| compound | system | theory | remark | result |
|---|---|---|---|---|
| clean ruthenium (0001) surface | RuO4 adsorbed on a full inhibitor layer of butyltrihydroxysilane (bound by Si(nBu)(OH)3 → SiC4H11O3* + ½ H2; 5.1 per nm²), less one molecule per cell,, A = 1.57 nm² per cell | transition-state theory on rev-vdW-DF2//r2SCAN+rVV10 | not checked against measurements; the adsorbed precursor is ionized, so this holds only at about one per cell; the reference layer relaxed to a lower form; with estimated vibrations | Arrhenius E_des for intact molecular desorption at 250 °C 0.90 eV; log10 of the first-order rate constant for molecular desorption in s⁻¹ at 150 °C 4.7; log10 of the first-order rate constant for molecular desorption in s⁻¹ at 250 °C 6.8; log10 of the first-order rate constant for molecular desorption in s⁻¹ at 350 °C 8.1 |
| amorphous SiO2 with 4.1 OH per nm² after the reaction O-H* + CoCp2 → O-Co(C5H5)* + CpH | H2 adsorbed, A = 1.45 nm² per cell | r2SCAN+rVV10 | not checked against measurements; one patch of a glass that a learned potential made; the precursor's own reaction is doubtful; the slab has a lower form | ΔE_ads for the molecularly adsorbed state (negative = stable) -0.51 eV |
| pristine TiN(100) | reaction Ru(tmm)(CO)3 → Ru(tmm)(CO)2* + CO* (Ru(tmm)(CO)3 = tricarbonyl(trimethylenemethane)ruthenium) at a full inhibitor layer of phenol (bound by phenol → C6H5O* + ½ H2; 5.6 per nm²), less one molecule per cell,, A = 1.78 nm² per cell | r2SCAN+rVV10 | not checked against measurements; from a constrained structure, not a true saddle | TS energy relative to separated reactants 3.55 eV; activation barrier from the adsorbed state 4.32 eV; ΔE_TS, inhibited minus uninhibited surface, each at its best site 4.32 eV |
| disordered RuO2 layer on Ru(0001), with 3.8 OH per nm² (a model of ruthenium's native oxide) | reaction O-H* + Hf(NEtMe)4 → O-Hf(NEtMe)3* + HNEtMe (Hf(NEtMe)4 = tetrakis(ethylmethylamido)hafnium), 1.57 nm² slab cell, gas phase at 10 Pa | transition-state theory on rev-vdW-DF2//r2SCAN+rVV10 | not checked against measurements; a lower, reacted state exists; assumes that the by-product leaves before the product settles; its electronic state is in doubt; one patch of a glass that a learned potential made; with estimated vibrations | E_A (Arrhenius) for volatile product desorption at 250 °C 1.27 eV; log10[k_des(product) (s⁻¹)] at 250 °C 2.8 |
| clean tungsten (110) surface | reaction C6H9* + H2O → BuCCH + OH* at a full inhibitor layer of 1-hexyne (bound by BuCCH → C6H9* + ½ H2; 5.4 per nm²), A = 1.48 nm² per cell | RPBE//r2SCAN+rVV10 | r2SCAN+rVV10 missed its lab check on layers' densities and losses | activation barrier from the adsorbed state 0.63 eV; TS energy relative to separated reactants 0.91 eV; E(adsorbed products) − E(separated reactants) -0.57 eV; overall energy change of reaction from isolated reactants to isolated products 1.18 eV; gaseous product desorption energy 1.75 eV |
| 4H-SiC(0001), with one OH on each top Si atom | reaction O-H* + HfCp(NMe2)3 → O-Hf(NMe2)3* + CpH (HfCp(NMe2)3 = (cyclopentadienyl)tris(dimethylamido)hafnium), 0.98 nm² cell | r2SCAN+rVV10 | not checked against measurements; on the hexagonally stacked one of this polytype's two terraces; other bonds change too | overall energy change of reaction from isolated reactants to isolated products -1.12 eV |
| hydroxylated (0001) surface of wurtzite ZnO with 5.6 bridging OH groups per nm² | reaction O-H* + Ru(EtCp)2 → O-Ru(EtCp)* + EtCpH (Ru(EtCp)2 = bis(ethylcyclopentadienyl)ruthenium) at a full inhibitor layer of aniline (bound by aniline + OH* → C6H6N* + H2O; 4.9 per nm²), less one molecule per cell,, 1.44 nm² slab cell, gas phase at 10 Pa | transition-state theory on optB88-vdW//r2SCAN+rVV10 | not checked against measurements; from a constrained structure, not a true saddle; the polar slab has an unscreened field; with estimated vibrations | Arrhenius parameter E_a for the rate constant from the adsorbed state at 250 °C 5.52 eV; log10 k_fwd (k_fwd in s⁻¹, adsorbed reactant) at 250 °C -40.2; log10 of the probability of reaction per gas-surface collision at 250 °C -51.0 |
| a-HfO2 slab with 6.7 surface OH per nm² | reaction O-H* + HfCl4 → O-HfCl3* + HCl at a full inhibitor layer of trichloro(propyl)silane (bound by Si(nPr)Cl3 + H* → SiC3H7Cl2* + HCl; 2.5 per nm²), less one molecule per cell,, 1.19 nm² slab cell, gas phase at 10 Pa | transition-state theory on r2SCAN+rVV10 | not checked against measurements; one patch of a glass that a learned potential made; with estimated vibrations | Arrhenius parameter E_a for the rate constant from the adsorbed state at 250 °C 0.93 eV; log10 of the prefactor of the reaction from the adsorbed state in s⁻¹ at 250 °C 13.1; log10 k_fwd (k_fwd in s⁻¹, adsorbed reactant) at 250 °C 4.1; base-10 logarithm of the reverse rate coefficient in s⁻¹ at 250 °C 8.9; E_A (Arrhenius) for volatile product desorption at 250 °C 0.19 eV; log10 of the frequency factor for desorption of the gaseous product in s⁻¹ at 250 °C 14.2 |